First-principles data

According to optB88-vdW//rev-vdW-DF2, the reaction Ru(acac)2(CO)2* → Ru(CH3C(O)CHC(CH2)O)(acac)(CO)2* + H* on Ru(0001) precovered with 7.5 H per nm² (1.59 nm² cell, acac: acetylacetonate) (remark: the same calculation in rev-vdW-DF2 missed its lab check on clean surfaces' barriers) has an activation energy (Ea) relative to the adsorbed reactant state of 0.22 eV and an ETS(covered) − ETS(clean), both relative to the gas phase of 0.35 eV. According to rev-vdW-DF2, the decomposition of surface-bound Al(CH₃)I₂ to surface-bound AlI₂ and CH₃ on aluminum-terminated Al₃Ti(110) (remark: this method missed its lab check) has an activation energy (Ea) relative to the adsorbed reactant state of 0.29 eV and a transition-state energy referenced to the vapour-phase reactant of -1.72 eV. According to rev-vdW-DF2, the reaction CHCHCCH* → CHCHC* + CH* on Al-terminated θ-CuAl2(001) (remark: this method missed its lab check) has an activation energy (Ea) relative to the adsorbed reactant state of 1.17 eV. According to r2SCAN+rVV10//rev-vdW-DF2, AlH₂(Me-amd)* decomposition to AlH₂* and Me-amd* over Al/Rh-terminated RhAl(110) (Me-amd: N,N'-dimethylacetamidinate) (remark: the same calculation in rev-vdW-DF2 missed its lab check; only an estimate, as no saddle converged; further bonds break past the saddle) has an activation energy (Ea) relative to the adsorbed reactant state of 2.10 eV and a transition-state energy referenced to the vapour-phase reactant of -1.80 eV.